reaction HfCpCl* → Hf(Cp)* + Cl* on Hf/N-terminated HfN(100) | r2SCAN+rVV10//rev-vdW-DF2 (remark: the same calculation in rev-vdW-DF2 missed its lab check) | activation barrier relative to the adsorbed reactant: 1.15 eV